formula  space group  system  method  remark  result
Zn4SeS3  P-43m  Bi on S's site, an ordered alloy  r²SCAN with HSE06 band edges  this method missed its lab check on levels  zero-phonon line energy E_ZPL for capture of a hole by the defect with charge -1 1.69 eV; relaxation energy for hole capture in charge state -1 0.35 eV; avg. phonon energy (h⁺ capture at q = -1) 24 meV; S (Huang–Rhys, lower bound) for h⁺ capture at q = -1 14.6; classical energy barrier for hole capture by multiphonon emission at charge -1 1.30 eV; emission FWHM at 300 K for hole capture in charge state -1 0.33 eV
cubic Ga3AlP4  P-43m, no. 215  Ag_{Ga} defect, alloy with ordered site occupancies  DD-RSH-CAM  -  zero-phonon transition energy for electron capture by the q = -1 defect 1.30 eV; structural relaxation energy after a defect of charge -1 captures an electron 0.18 eV; mean phonon energy ħω for electron capture at q = -1 33 meV; Huang–Rhys factor (lower bound) for electron capture in the -1 charge state 5.5; classical barrier for electron capture by multiphonon emission at a center of charge -1 1.77 eV; emission peak energy for radiative electron capture in charge state -1 1.12 eV
MgZnSe2  P-4m2  Ir on Mg's site, an ordered alloy  DD-RSH-CAM  -  zero-phonon transition energy for electron capture by the q = +1 defect 2.59 eV; structural relaxation energy after a defect of charge +1 captures an electron 0.48 eV; mean phonon energy ħω for electron capture at q = +1 25 meV; Huang–Rhys factor (lower bound) for electron capture in the +1 charge state 19.4; classical barrier for electron capture by multiphonon emission at a center of charge +1 2.30 eV; emission peak energy for radiative electron capture in charge state +1 2.11 eV
Mg3CdTe4  P-43m  Ta on Cd's site, an ordered alloy  hybrid DFT (HSE06)  -  zero-phonon line energy E_ZPL for capture of a hole by the defect with charge 0 2.13 eV; relaxation energy for hole capture in charge state 0 0.24 eV; avg. phonon energy (h⁺ capture at q = 0) 27 meV; S (Huang–Rhys, lower bound) for h⁺ capture at q = 0 8.8; classical energy barrier for hole capture by multiphonon emission at charge 0 3.80 eV; luminescence peak if a centre of charge 0 captures a hole radiatively 1.90 eV
α-AlF₃  -  Bi at the Al position  DD-RSH-CAM  -  zero-phonon transition energy for electron capture by the q = +1 defect 9.95 eV; structural relaxation energy after a defect of charge +1 captures an electron 2.10 eV; mean phonon energy ħω for electron capture at q = +1 89 meV; Huang–Rhys factor (lower bound) for electron capture in the +1 charge state 23.5; classical barrier for electron capture by multiphonon emission at a center of charge +1 7.32 eV; emission peak energy for radiative electron capture in charge state +1 7.84 eV
MgZnO2  Pmc21  interstitial Co, an ordered alloy  hybrid DFT (HSE06)  a lower state may be missing; this method missed its lab check on levels  zero-phonon line energy E_ZPL for capture of a hole by the defect with charge +1 2.84 eV; relaxation energy for hole capture in charge state +1 1.68 eV; avg. phonon energy (h⁺ capture at q = +1) 41 meV; S (Huang–Rhys, lower bound) for h⁺ capture at q = +1 40.7; classical energy barrier for hole capture by multiphonon emission at charge +1 0.20 eV; luminescence peak if a centre of charge +1 captures a hole radiatively 1.16 eV
cubic InAl3P4  P-43m, no. 215  Mn_{In} defect, alloy with ordered site occupancies  DD-RSH-CAM  a charge may not be stable; this method missed its lab check on levels  zero-phonon transition energy for electron capture by the q = 0 defect 2.14 eV; structural relaxation energy after a defect of charge 0 captures an electron 0.17 eV; mean phonon energy ħω for electron capture at q = 0 38 meV; Huang–Rhys factor (lower bound) for electron capture in the 0 charge state 4.6; classical barrier for electron capture by multiphonon emission at a center of charge 0 5.64 eV; emission peak energy for radiative electron capture in charge state 0 1.97 eV
tetragonal perovskite BTO  -  Mn_{Ba} defect  DD-RSH-CAM  the perfect host is probably unstable at 0 K; this method missed its lab check on levels  zero-phonon line energy E_ZPL for capture of a hole by the defect with charge 0 2.25 eV; relaxation energy for hole capture in charge state 0 1.94 eV; avg. phonon energy (h⁺ capture at q = 0) 37 meV; S (Huang–Rhys, lower bound) for h⁺ capture at q = 0 52.1; classical energy barrier for hole capture by multiphonon emission at charge 0 0.01 eV